First-principles data

compound & symmetry & system & theory & remark & result \\
\hline
amorphous SiO$_{2}$ surface bearing 4.1 OH per square nanometre & - & etch step (*O)2SiF2 + HF(g) + H2O(g) → (*O)SiF3 + *OH + H2O(g) (HF breaking the Si-O back bond, with H2O as the proton's relay; once the site has reacted with 1 HF), starting geometry around one Si atom: Si-F bonds of 1.57 and 1.58 Å, Si-O bonds of 1.59 and 1.61 Å, in a cell of 1.45 nm² & r²SCAN+rVV10 & one patch of a glass that a learned potential made; one site of one small amorphous model; the surface is metastable, as it has a lower form & bond distance of the new Si–F bond in the final state 1.57 angstrom; bond distance of the new O–H bond in the final state 0.97 angstrom \\
(0001) face of bare ruthenium & - & ordered monolayer of the thiol C6H6S (R-SH → RS* + ½ H2, R = phenyl), surface density 3.97 molecules per nm², 2 in each cell & BEEF-vdW on rev-vdW-DF2 geometries & this kind of calculation missed its lab check; such changes were mostly too negative & work function change upon coating -1.91 eV \\
TiN & Fm-3m & randomly placed Si atoms on Ti sites, 5.8 per 100 lattice sites, or 12% of the Ti sites, atoms at rest, averaged over directions & LDA + Kubo-Greenwood on PBEsol geometries & not checked against measurements & residual (zero-temperature) resistivity 56.1 uOhm cm; specific residual resistivity of the defects ρ$_{0}$/c 9.7 μΩ cm per % of sites \\
reaction SiH3SiHSiH3* → SiH3SiH* + SiH3* on Mo/Si-terminated tetragonal MoSi2(110) & - & - & harmonic transition-state theory on r²SCAN+rVV10//rev-vdW-DF2 & the same calculation in rev-vdW-DF2 missed its lab check on barriers & log10 of the reverse rate constant in s⁻¹ at 300 °C, per site at unit coverages 9.9 \\
Si_3≡Si• defect near the interface of the HfO$_{2}$/SiO$_{2}$/Si(001) stack & - & 0.4 Å into the Si from interface 1, the upper (001) face of Si against SiO2, total charge +1, reaction: Si-H → bare Si + H in a nearby bond & HSE06 & one path at one site in one model; the products have a lower arrangement; this method missed its lab check & energy of the final state relative to the neutral passivated site alone and a hole at the valence edge of Si 1.68 eV \\
atomic N on the Si-terminated C54-TiSi2(111) surface & - & axes a < b < c, the most weakly bound atom of an adsorbed layer of 4.4 N atoms/nm² (3 per cell), with the others left on the surface, most stable site & rev-vdW-DF2 & the clean surface is partly reconstructed & magnitude of the largest host-atom displacement from all N in the simulation cell 0.65 angstrom; substrate deformation energy per supercell caused by all its N atoms 1.27 eV \\
amorphous SiO2 on amorphous InGaZnO4 & - & O atom (bonded to 1 Ga at 1.83 Å, 1 Zn at 2.03 Å and 1 In at 2.15 Å; 2.7 Å from the defect's centre; 3.9 Å into the amorphous InGaZnO4 from the interface) at an O vacancy with added H (charge +3; 1.8 Å into the amorphous InGaZnO4 from the interface) in a stack & PBEsol ΔSCF on HSE06 geometries & atoms' shifts narrowly missed their lab check; one small model of the interface; includes a wider rearrangement of the stack; atoms move off their sites; the passivant doesn't stay bonded at the defect & O 1s binding energy shift relative to the average inside the defect-free amorphous InGaZnO$_{4}$ 0.39 eV; O 1s ΔBE (initial-state part, ref. mean BE inside a-InGaZnO$_{4}$ without the defect) 0.43 eV; final-state relaxation component of the oxygen 1s photoemission shift from the average line inside the amorphous InGaZnO$_{4}$ before the defect is introduced -0.04 eV \\
Co(CO)$_{3}$(NO) on clean CoSi$_{2}$(111) with a Si-Co-Si trilayer termination & - & undissociated, 0.91 molecules/nm² & r²SCAN+rVV10 & at best metastable, as a reacted form is lower in r2SCAN+rVV10 & net charge of the adsorbed species by Bader partitioning -1.64 e; change in surface work function due to the adsorbate -0.09 eV \\
the gas-phase reaction Si(CH3)3(OCH3) + Si(OH)2(OSiH3)2 → Si(CH3)3(OSi(OH)(OSiH3)2) + CH3OH & - & second reactant: a molecular model of a geminal silanol; surface modeled: silica & PW6B95-D3(BJ)//ωB97X-D3(BJ) & not checked against measurements & H(products) − H(reactants) at 298 K -27.0 kJ mol⁻¹ \\
SiF$_{2}$ adsorbed on H-terminated Si(100)-(2×1) with one H per dimer atom & - & undissociated, 0.85 molecules/nm² & r²SCAN+rVV10 & at best metastable, as a reacted form is lower in r2SCAN+rVV10 & energy cost of deforming the surface to its adsorbed geometry 0.05 eV; molecular deformation energy on adsorption 0.01 eV; ΔE$_{int}$ of the deformed adsorbate and slab -0.47 eV; ΔE$_{c}$,nl on adsorption (nonlocal dispersion term) -0.22 eV; ZPE change on adsorption 0.03 eV; highest adsorbate harmonic frequency 841 1/cm \\
indium zinc oxide (amorphous, 1 In per 3 Zn) & - & In atom (with a share of the trapped electrons; neighbours O at 2.05, 2.12, 2.14 and 2.41 Å; nearest metal Zn at 2.90 Å; 1.98 Å from the defect) at an O vacancy (charge 0; the missing O was bonded to 1 In and 3 Zn; nearest metals Zn at 1.7 Å, Zn at 1.8 Å, In at 2.0 Å, Zn at 2.4 Å and In at 3.3 Å) & LAK ΔSCF on r²SCAN geometries & not checked against measurements; a learned potential made the glass & In 3d chemical shift in binding energy, referenced to the average of all In sites in the defect-free film -0.08 eV \\
O$_{3}$ adsorbed on Cl-terminated Ge(100)-(2×1) with one Cl per dimer atom & - & undissociated, 0.78 molecules/nm² & ωB97M-V//r²SCAN+rVV10 & not checked against measurements; distant slab atoms move, so it may depend on the cell's size; at best metastable, as a reacted form is lower in r2SCAN+rVV10; a bond of the surface opens & adsorption energy E$_{ads}$ (negative = exothermic) -1.94 eV \\
amorphous 1:4:1 indium-gallium-zinc oxide & - & O atom (bonded to 3 Ga and 1 Zn at 1.88 to 2.11 Å), quenched sample no. 1, free of defects & r²SCAN & such values missed their lab check; a learned potential made the glass & nuclear quadrupole coupling constant C_Q of ¹⁷O -1.92 MHz; η$_{Q}$ 0.83 \\
amorphous 4:2:3 indium-gallium-zinc oxide & - & O atom (bonded to 2 In and 1 Ga at 1.83 to 2.18 Å), quenched sample no. 2, free of defects & r²SCAN with semicore states & such values missed their lab check; a learned potential made the glass; the sign means little, as η is near 1 & nuclear quadrupole coupling constant C_Q of ¹⁷O -5.26 MHz \\
zinc-blende InAs & F-43m & Na on In's site & r²SCAN+rVV10 & - & Na–As nearest-neighbour bond length for charge -1 2.67 angstrom; Na off-site displacement, q = -1 0.58 angstrom \\
isolated slab of 6 cation layers cut parallel to the (-201) plane of β-Ga$_{2}$O$_{3}$ (space group C2/m) & - & Miller indices referred to a 12.2 × 3.0 × 5.8 Å cell, 2×1 surface cell, 1 H$_{2}$O adsorbed per 45 Å² cell on each surface & LDA on r²SCAN+rVV10 geometries & the same calculation in r2SCAN+rVV10 missed its lab check & E$_{surf}$ (mean of both faces, relative to the crystal and free H2O at 0 K) 0.51 J/m2; ΔE$_{ads}$ per H$_{2}$O vs. the bare slab (exothermic if negative) -1.569 eV \\
decomposition of surface-bound SiFN(CH$_{3}$)$_{2}$ to SiN(CH$_{3}$)$_{2}$* and F* on Ru/Si-terminated CsCl-type RuSi (110) & - & - & optB88-vdW//rev-vdW-DF2 & the same calculation in rev-vdW-DF2 missed its lab check & activation barrier relative to the adsorbed reactant 0.86 eV \\
rhombohedral GaInZnO$_{4}$ & R3m, no. 160 & Sb incorporated on the Ga sublattice ($\mathrm{Sb_{Ga}}$), ordered host, defect charge +2, defect density 1E20/cm³, carrier scattering of phonons omitted, direction-averaged & r²SCAN + T-matrix and Boltzmann transport & this method missed its lab check on dopants that give free carriers; the defect's scattering is probably a little low; the real, disordered material conducts heat much less well & lattice contribution to thermal conductivity at 300 K including boundary scattering with L$_{b}$ = 20 nm 5.09 W/mK; lattice contribution to thermal conductivity at 300 K including boundary scattering with L$_{b}$ = 100 nm 8.89 W/mK; lattice contribution to thermal conductivity at 300 K including boundary scattering with L$_{b}$ = 1000 nm 15.2 W/mK \\
Ge-Ge bond cleavage in Ge(GeH$_{3}$)F$_{2}$-GeH$_{3}$ (a cluster model of germanium) by HF$_{2}$⁻ in aqueous solution & - & explicit solvation by 3 further H2O, 1 mol dm⁻³ etchant, by an associative mechanism & LC-ωPBE-D3(BJ)/SMD//B3LYP-D4 & this method missed its lab check & ΔG$_{RC}$ relative to isolated reactants (T = 25 °C) 24.2 kJ mol⁻¹; G(first intermediate, adduct) − G(separated reactants) at 25 °C 21.8 kJ mol⁻¹; G(INT2) − G(separated reactants) at 25 °C (bond broken, new group on the center) 136.7 kJ mol⁻¹; Gibbs free energy of TS3 (2 H transfers) relative to the separated reactants at 25 °C 134.6 kJ mol⁻¹; Gibbs free energy of the product complex relative to the separated reactants at 25 °C -2.7 kJ mol⁻¹ \\
orthorhombic PtSi & Pnma, no. 62 & random substitution of platinum by silicon, c = 3.0/100 per lattice site, or 6% relative to Pt sites only, static ions, directional average & PBEsol + Kubo-Greenwood & not checked against measurements; the perfect host distorts too; part may come from the host's own distortion; many defects may have changed form on relaxing & residual (zero-temperature) resistivity 99.0 uOhm cm; specific residual resistivity of the defects ρ$_{0}$/c 33 μΩ cm per % of sites \\
gas-phase ion-pair formation e⁻ + GaMe(NMe2)2 → Ga(NMe2)2⁺ + CH3⁻ + e⁻ & - & - & PBE0-D3(BJ)//ωB97X-D3(BJ) & not checked against measurements & thermochemical threshold E$_{th}$(0 K) 9.48 eV \\
4H-SiC & - & Zn incorporated on the Si sublattice ($\mathrm{Zn_{Si}}$), 4H polytype, charge 0, spin 1, on the hexagonal site of Si, about Cs symmetry, nucleus: Zn with 4 C at 1.96 to 2.12 Å, part of the defect, 2.12 Å from the atom with the most spin & PBEsol on HSE06 geometries & the isotropic part lacks core polarization & isotropic hyperfine coupling constant of ⁶⁷Zn -14.2 MHz; axial hyperfine parameter b(⁶⁷Zn) (where A∥ = a + 2b) -4.70 MHz \\
bare tungsten(110) & - & reaction [C6H4N3]H* + HfCl4 → [C6H4N3]HfCl3* + HCl at a full inhibitor layer of benzotriazole (bound by benzotriazole → C6H5N3*; 2.0 per nm²), A = 1.48 nm² per cell & optB88-vdW//r²SCAN+rVV10 & not checked against measurements; an unconfirmed saddle & transition-state energy relative to the separated reactants 0.22 eV; energy barrier with respect to the adsorbed state 1.60 eV \\
rutile-phase TiO$_{2}$ containing 1 La and 1 P in place of Ti atoms per 8 formula units & - & minimum-energy configuration among those examined, no residual stress, sp. gr. P1, rutile parent-cell axes (a ≤ b) & PBEsol & not checked against measurements; the rutile cell is partly reconstructed & unit-cell dimension a 4.736 angstrom; lattice parameter b 5.450 angstrom; cell length c 2.881 angstrom; unit-cell volume per formula unit (V/Z) 36.35 Å3; largest deviation of α, β or γ from 90° 11.6 deg \\